DFT results

monoclinic AlGaB₂N₄ in Cm (-1.5% uniaxial strain along [001]) was studied in DFT-PBEsol, where its strain energy equals 2.889 meV per atom and its uniaxial stress (+ tensile, − compressive) equals -7.288 GPa. Experiment gives Ba0.5Sr0.5TiO3 (alloy, Pm-3m) an optical gap of 3.2 eV (film, spin-coated at 8000 rpm on Si(100), annealed 850 C, reflectance Tauc plot). Within GW (G0W0@PBE), tetragonal BST 50/50 in P4/mmm (at 6 GPa) is found to have a calculated energy gap of 3.18 eV. orthorhombic niobium monophosphide in Pnma was studied in DFT-PBEsol, where its atomic volume equals 15.8 Å³ per atom. tetragonal WGeSi in I4mm (+2% biaxial strain in the (001) plane) was studied in DFT-PBEsol, where its near-Fermi-level density of states (DOS, window half-width ≈ 0.2 eV) equals 0.158 states/eV per atom and its Fermi velocity averaged over the Fermi surface equals 4.651 10⁵ m/s.